DFT results

| Crystal | Symmetry | System | Method | Remark | Result |
|---|---|---|---|---|---|
| Si2N2O in the amorphous state | - | reaction Si-O + HF → Si-F + H-O of one molecule with one Si-O bond, at one 1.64 Å bond picked as typical, with the attacked Si bonded to 1 O and 3 N, and the leaving O to 2 Si at an angle of 122° to the bond | PBE0-D3(BJ) on r²SCAN+rVV10 geometries | a learned potential made the glass; the highest of 2 saddles; the attacked bond doesn't fully break; a higher saddle may lie on the way | computed transition-state band gap at Γ 5.79 eV |
| the reaction SiBr3I* → SiBr2I* + Br* on Si-terminated NbSi2(10-12) | - | - | optB88-vdW//rev-vdW-DF2 | the same calculation in rev-vdW-DF2 missed its lab check; only an estimate, as no saddle converged | energy barrier for the surface reaction from the adsorbed initial state 0.38 eV; ETS − E(gas-phase reactant) -0.37 eV |
| a 3-layer stack of WS2 in AbA BcB CaC stacking | - | sites lettered from the bottom, anions in capitals | HSE06 on r²SCAN+rVV10 geometries | not checked against measurements | layer-resolved CBM weight (layer 2, numbered bottom to top) 0.00 %; layer-resolved CBM weight (layer 3, numbered bottom to top) 0.00 % |
| hydroxylated monoclinic HfO2(-111), with 2.3 terminal OH and 2.3 bridging OH per nm² | - | O atom (bonded to H and C; donating an H bond to O) of intact adsorbed HCOOH, coverage 0.76 per nm² | r²SCAN ΔSCF on r²SCAN+rVV10 geometries | its lab check passed, but had no case like this; at best metastable, as a reacted form is lower | BE(O 1s) relative to E_vac of the surface prior to adsorption (single-line experimental calibration) 539.00 eV; ΔBE(O 1s) vs. the substrate peak 3.80 eV; O 1s BE shift from the substrate line (initial-state part only) 2.17 eV; final-state term of ΔEB(O 1s) relative to the substrate peak 1.63 eV |
| wurtzite CoO(0001) with 5.7 bridging OH per nm² (a model of native cobalt oxide) | - | inhibitor layer of pyridine (bound by pyridine → pyridine*), 1.40 nm² cell, 0.7 molecules per nm² | transition-state theory on HSE06-D3(BJ)//r²SCAN+rVV10 | r2SCAN+rVV10 missed its lab check on layers' densities and losses; this layer may not form | lg(k_des/s⁻¹), molecular desorption, T = 150 °C 7.6; lg(k_des/s⁻¹), molecular desorption, T = 250 °C 9.4; lg(k_des/s⁻¹), molecular desorption, T = 350 °C 10.6; lg(k_des/s⁻¹), molecular desorption, T = 450 °C 11.4 |
| Al8Mo3 | #12 | Al antisite on the Mo site, site of multiplicity 4 and symmetry m, cell with β = 101° | PBEsol + dilute-defect thermodynamics | not checked against measurements | apparent defect formation energy at 300 °C, stoichiometric composition 1.83 eV; effective formation energy at 300 °C with 0.2 at.% excess Al 0.00 eV; effective formation energy at 300 °C with 0.2 at.% excess Mo 3.54 eV |
| isolated neutral Ar–Ni diatomic system | - | lowest electronic state found, spin-unrestricted | scalar-relativistic r²SCAN | - | ⟨S²⟩ value at R = 1.1 Å 0.00; ⟨S²⟩ value at R = 1.2 Å 0.00; ⟨S²⟩ value at R = 1.3 Å 0.00; ⟨S²⟩ value at R = 1.4 Å 0.00; ⟨S²⟩ value at R = 1.5 Å 0.00; ⟨S²⟩ value at R = 1.6 Å 0.00 |
| TS of the silylation Si(CH3)4(g) + Si2H6(g) → CH3Si(CH3)2SiH3(g) + SiH3CH3(g) | - | singlet path | ωB97X-D3(BJ) | - | distance between the Si and C atoms of the bond being made 2.05 Å; Mayer bond order between the bond-forming Si and C atoms 0.64 |
| wurtzite ZnO(0001) hydroxylated with 5.6 bridging OH per nm², after adsorption of 5.5 HCl per nm² | - | 1.08 nm² cell | r²SCAN+rVV10 | a rebuilt layer, which a real surface needn't reach; from a provisional projection; the polar slab has an unscreened field | ICOHP_avg,before of retained Zn–O back bonds for surface Zn that ends up bonded to 1 added Cl -2.01 eV; mean ICOHP of the intact Zn–O back bonds after modification, for surface Zn bonded to 1 added Cl -1.96 eV |
| bare α-Al2O3 (0001) substrate | - | F atom (bonded to Si, and to Al of the surface; F-Si 1.89 Å, F-surface Al 1.76 Å) of intact adsorbed SiF4, coverage 0.73 per nm² | r²SCAN+rVV10 | partly dissociated, with a bond stretched by over 18%; a bond of the surface opens | Δz above the uppermost heavy atom of the adsorbate-free surface 2.2 Å |
| Al(CH3)BrCl* on Al/Sc-terminated Al3Sc(111) | - | - | detailed balance with unit sticking on RPBE//rev-vdW-DF2 | the same calculation in rev-vdW-DF2 missed its lab check on binding energies; some starts fell apart, so it may be short-lived | lg(k_des/s⁻¹) at T = 200 °C 8.2; lg(k_des/s⁻¹) at T = 300 °C 9.7; lg(k_des/s⁻¹) at T = 400 °C 10.7 |
| clean TiN(100) | - | (1-ethyl-1,4-cyclohexadiene)(ethylbenzene)ruthenium adsorbed on a full inhibitor layer of butanal (bound by butanal → C4H7O* + ½ H2; 5.6 per nm²), less one molecule per cell,, 1.78 nm² cell, gas at 10 Pa | transition-state theory on rev-vdW-DF2//r²SCAN+rVV10 | not checked against measurements; with estimated vibrations | common logarithm of the fraction of sites occupied by the intact molecule at equilibrium at 250 °C, disregarding reactions -10.5 |
| amorphous TiO2 surface with an OH density of 4.1 nm⁻² | - | reaction [C5H7O2]* + HfCl4 → Cl* + [C5H7O2]HfCl3* at a full inhibitor layer of acetylacetone (enol) (bound by Hacac + OH* → C5H7O2* + H2O; 2.0 per nm²), less one molecule per cell,, 1.46 nm² cell, gas at 10 Pa | transition-state theory on r²SCAN+rVV10 | not checked against measurements; from a constrained structure, not a true saddle; one patch of a glass that a learned potential made; the product can fall back, so it assumes a further step that takes 1 s; with estimated vibrations | base-10 logarithm of the per-site net rate in s⁻¹ at 150 °C, assuming no competing reactions -5.9; base-10 logarithm of the per-site net rate in s⁻¹ at 250 °C, assuming no competing reactions -4.7; base-10 logarithm of the per-site net rate in s⁻¹ at 350 °C, assuming no competing reactions -4.4 |
| hydrogenated amorphous silicon carbon nitride (SiCN:H) with 21 at.% H (model composition Si46N32C26H28) | - | reaction Si-C + HF → Si-F + H-C of one molecule with one Si-C bond, at one 1.96 Å bond picked for a low transition state, with the attacked Si bonded to 1 N and 3 C, and the leaving C to 4 Si at angles of 85°, 110° and 132° to the bond, in the product | r²SCAN+rVV10 | the glass is a bond-switching model | partial charge of the attacked silicon from Bader analysis 2.90 e; q_Bader(leaving C) -2.15 e; Bader charge on the F atom of the molecule -0.87 e; Bader charge on the transferred H atom 0.07 e |
| the gas-phase reaction GaH2(NCO) → GaH + HNCO | - | - | transition-state theory on ωB97M(2)//PBE0-D3(BJ) | not checked against measurements | log10 of the first-order rate coefficient at the high-pressure limit, in s⁻¹, at 200 °C -14.9; log10 of the first-order rate coefficient at the high-pressure limit, in s⁻¹, at 300 °C -9.8; log10 of the first-order rate coefficient at the high-pressure limit, in s⁻¹, at 400 °C -6.3 |
| bixbyite diindium trioxide | #206 | C incorporated on the In sublattice, C2-symmetric In site, charge +1, C relaxed off the site, like an interstitial beside a vacancy, no free-carrier scattering, 1e20 defects/cm³ | PBEsol (partly with r²SCAN force constants) + T-matrix and Boltzmann transport | the same calculation in r2SCAN missed its lab check on dopants that give free carriers; rough, as an atom is too loosely held to be harmonic | average defect scattering rate of 0.5 THz phonons from mass contrast alone 0.013 ns⁻¹; average defect scattering rate of 1 THz phonons from mass contrast alone 0.20 ns⁻¹; average defect scattering rate of 1.5 THz phonons from mass contrast alone 0.90 ns⁻¹; average defect scattering rate of 2 THz phonons from mass contrast alone 2.6 ns⁻¹; average defect scattering rate of 3 THz phonons from mass contrast alone 11 ns⁻¹; average defect scattering rate of 4 THz phonons from mass contrast alone 34 ns⁻¹ |
| Rh(111) (clean surface) | - | surface Rh atom (bonded to 9 Rh, and to Cl of the adsorbate; level with the adsorbate-free surface's top heavy atom; one of 3 alike) beside reacted SiCl2 (split into ClSi (on Rh) and Cl (on Rh)), coverage 1.01 per nm² | RPBE ΔSCF on r²SCAN+rVV10 geometries | its lab check passed, but had no case like this; other products may be lower | binding energy Eb of the rhodium 3d5/2 level with respect to the Fermi energy after calibration to one experimental line 306.90 eV; ΔBE(Rh 3d5/2) vs. the substrate peak -0.32 eV |
| vacancy-compensated Be-doped HfO2 (monoclinic, P21/c) with 3.12% Be on cation sites and 1.56% vacancies on O sites | - | clamped to the polar phase's (111) plane at 0% biaxial strain, in its own lowest orientation, one quasi-random Hf31BeO63 cell | DFT (PBEsol) | not checked against measurements; the monoclinic phase is strongly distorted | mean strain-clamped static permittivity, electronic plus ionic 24.0; low-frequency clamped dielectric constant normal to the film, long axis at about 55° and twofold axis at about 55° to the normal, normal within its acute angle 20.5; ε∞ (mean) 4.85; smallest principal static relative permittivity, strain-clamped 15.8; intermediate principal static dielectric constant at constant strain 22.7; highest principal static relative permittivity at constant strain 33.4 |
| SiCl3CH3 adsorbed on Si-terminated MnP-type RhSi(011) (axes b < a < c) | - | - | detailed balance with unit sticking on r²SCAN+rVV10//rev-vdW-DF2 | the same calculation in rev-vdW-DF2 missed its lab check on binding energies | lg(k_des/s⁻¹) at T = 200 °C 10.9; lg(k_des/s⁻¹) at T = 300 °C 11.7; lg(k_des/s⁻¹) at T = 400 °C 12.3 |
| amorphous In-Ga-Zn oxide (In:Ga:Zn = 4:2:3) | - | O atom (bonded to 2 In and 1 Ga; 2.85 Å from the defect) at an O vacancy holding one H (charge +1; as H on metal; the missing O was bonded to 3 In and 1 Zn; nearest metals In at 2.1 Å, In at 2.3 Å, Zn at 2.4 Å, In at 2.7 Å and Zn at 3.1 Å) | r2SCAN meta-GGA | not checked against measurements; a learned potential made the glass; without the cell's charged background, about 0.2 eV higher per unit of positive charge; with the core hole its sign may differ | initial-state ΔBE(O 1s) vs. the O mean in the defect-free film -0.25 eV; O 1s binding energy shift without final-state effects, relative to the same atom in the absence of the defect 0.04 eV |
| gaseous MoO(acac)2 | - | name: bis(acetylacetonato)oxomolybdenum | r²SCAN-D4//ωB97X-D3(BJ) | not checked against measurements; a ground state's spin is unsure | adiabatic electron affinity EA_ad 1.25 eV; anion vertical electron detachment energy (VEDE) 1.21 eV |
| Al2Sc | #227 | Sc_Al antisite paired with an Al interstitial, lowest such form found | r²SCAN + dilute-defect thermodynamics | not checked against measurements | apparent defect formation energy at 300 °C, stoichiometric composition 4.73 eV; effective formation energy at 300 °C with 0.2 at.% excess Al 5.79 eV; effective formation energy at 300 °C with 0.2 at.% excess Sc 3.67 eV |
| AlMe2Cl adsorbed on Ru(0001), with a quarter layer of O in hcp hollows (2×2) | - | coverage 0.99 per nm², intact | rev-vdW-DF2 | not checked against measurements | adsorption energy relative to ½ [AlMe2Cl]2 -1.39 eV |
| a-InGaZnO4 model prepared by cooling at 270 K/ps | - | O atom (bonded to 1 In and 2 Ga at 1.82 to 2.31 Å), defect-free, quenched sample 5 | LAK on r²SCAN geometries | such values missed their lab check; a learned potential made the glass | ¹⁷O quadrupolar coupling constant C_Q -3.81 MHz |
| non-crystalline In–Ga–Zn oxide with [In]:[Ga]:[Zn] = 3:2:1 | - | O atom (of those within 4 Å) whose 1s level changes most at an O vacancy (charge +2) | HSE06 ΔSCF on r²SCAN geometries | not checked against measurements; a learned potential made the glass; some sites include a lasting rearrangement of the glass | O 1s XPS BE shift variability between sites (1 SD, n = 8) 0.53 eV |
| diffusion of the Cu vacancy along the (101)[010] symmetric tilt grain boundary in θ-CuAl2 | - | - | RPBE | not checked against measurements; a lower structure of the clean boundary exists | migration barrier along [010] 0.89 eV; migration barrier along [-101] 0.89 eV; excess migration barrier over bulk for the easiest direction 0.23 eV; migration barrier in the easiest direction minus the bulk's, plus the segregation energy 0.15 eV |
| gas-phase dissociation RhCp(CNMe)⁻ → RhCp⁻ + CNMe | - | CNMe: methyl isocyanide | ωB97M-V//ωB97X-D3(BJ) | not checked against measurements | E_diss at 0 K 2.24 eV |
| alpha-gallium sesquioxide | #167 | H interstitial | DD-RSH-CAM | - | nearest-neighbour H–O distance, charge state +1 0.97 Å |
| isolated neutral Ag–W diatomic system | - | lowest electronic state found, classical scattering by the repulsive part of the potential, W striking Ag at rest, by laboratory energy | scalar-relativistic r²SCAN | not checked against measurements | stopping cross section due to elastic nuclear collisions at 270 eV 648 eV Å²; stopping cross section due to elastic nuclear collisions at 811 eV 1280 eV Å²; stopping cross section due to elastic nuclear collisions at 2704 eV 2510 eV Å²; stopping cross section due to elastic nuclear collisions at 8113 eV 4270 eV Å² |
| ZnO (wurtzite), Cd content 8.33% of cation sites | - | stress-free, one quasi-random Zn44Cd4O48 cell | DFT-LDA | not checked against measurements | cell length a 3.218 Å; unit-cell dimension along the c axis 5.190 Å |
| isolated neutral O–Y diatomic system | - | lowest electronic state found, relative to the separate atoms | scalar-relativistic CCSD(T) | not checked against measurements | pair potential V(r) at r = 1.3 Å 2.447 eV; pair potential V(r) at r = 1.4 Å -1.920 eV; pair potential V(r) at r = 1.5 Å -4.621 eV |
| hexagonal indium mononitride | - | As interstitial | DD-RSH-CAM | a lower state may be missing; a further charge may be stable; this method missed its lab check | highest stable charge q 3 e; lowest stable charge state 0.00 e |